Simulation summary

Q: What does DFT-PBEsol give for ordered Si0.5Ge0.5(001) [No. 15] (9.6 Å film, hydrogen-capped)?
A: The E_surf with the bulk solid and H2 molecules as reference states is 0.274 J/m2.

Q: What does DFT-PBE give for hexagonal-diamond Ge(11-20) (10.0 Å film, hydrogen-capped) (remark: doubtful: it includes the strain energy of another functional's geometry)?
A: The E_surf with the bulk solid and H2 molecules as reference states is 0.241 J/m2.

Task: estimate the DFT (LDA) result for the (111) surface of diamond cubic Si [Fd-3m] (6.3 Å film, hydrogen-capped) (remark: doubtful: it includes the strain energy of another functional's geometry).
Answer: E_surf with the bulk solid and H2 molecules as reference states 0.100 J/m2

Q: What does DFT (LDA) give for the (10-10) surface of 4H-SiC [P63mc] (5.4 Å film, hydrogen-capped) (remark: doubtful: it includes the strain energy of another functional's geometry)?
A: The E_surf with the bulk solid and H2 molecules as reference states is -0.149 J/m2.